crystal  case  theory  remark  result
pristine TiN (100) facet  surface Ti atom (bonded to 5 N, and to Cl of the adsorbate; 0.1 Å below the adsorbate-free surface's top heavy atom) beside the adsorbed product of the step AlMe2Cl → AlMeCl* + Me*, surface coverage 0.86 nm⁻²  r2SCAN ΔSCF on r2SCAN+rVV10 geometries  its lab check passed, but had no case like this; the program warned about the relaxation's electronic state; the product may have lower forms  Ti 2p3/2 chemical shift referenced to the substrate's own Ti 2p3/2 line 0.14 eV; Ti 2p3/2 initial-state shift vs. the substrate line 0.26 eV; final-state relaxation term in BE(Ti 2p3/2) − BE(substrate Ti 2p3/2) -0.12 eV
pristine (001) facet of C54-type TiSi2  surface Ti atom (bonded to 8 Si, and to C of the adsorbate; 0.1 Å above the adsorbate-free surface's top heavy atom) beside intact adsorbed BMe3, surface coverage 0.64 nm⁻²  r2SCAN ΔSCF on r2SCAN+rVV10 geometries  its lab check passed, but had no case like this; the thin slab distorts; the surface is metastable, as it has a lower form; a bond of the surface opens  Ti 2p3/2 chemical shift referenced to the substrate's own Ti 2p3/2 line 0.78 eV; Ti 2p3/2 initial-state shift vs. the substrate line 1.22 eV; final-state relaxation term in BE(Ti 2p3/2) − BE(substrate Ti 2p3/2) -0.44 eV
hydroxylated anatase TiO2(001) at a terminal OH coverage of 4.7 nm⁻²  Ti atom (in C7H11NTi; bonded to N and 5 C, and to 2 O of the surface) of the adsorbed product of the step O-H* + O-Ti(C5H5)(NMe2)2* → (O)2Ti(C5H5)(NMe2)* + HNMe2 (earlier: TiCp(NMe2)3 binds at O-H and loses NMe2 as HNMe2), surface coverage 0.78 nm⁻²  PBEsol ΔSCF on r2SCAN+rVV10 geometries  its lab check passed, but had no case like this; the real surface's full reconstruction is left out; the product may have lower forms; less sure for a transition metal in a compound  Ti 2p3/2 chemical shift referenced to the substrate's own Ti 2p3/2 line -1.38 eV